NaLiMn2Se4 (Pm) | DFT (PBE) | average distance from the Se site to the atoms in its nearest-neighbour shell 2.660 Å
WPb2 (P6_222), -1% biaxial strain in the (0001) plane | PET-MAD-S 1.6 (machine-learned potential) | energy relative to the unstrained structure 2.371 meV atom⁻¹ | average in-plane stress (σ_xx + σ_yy)/2 (tensile > 0) -1.764 GPa
Ba4HfSnZr2O12 (P4/mmm) | MACE-MPA-0 (machine-learned potential) | Hill shear modulus 87.11 GPa | Hill-averaged Young's modulus 218.3 GPa
Ga2TeSe (P6_3mc) | r2SCAN+D4 | volume 27.6 Å³/atom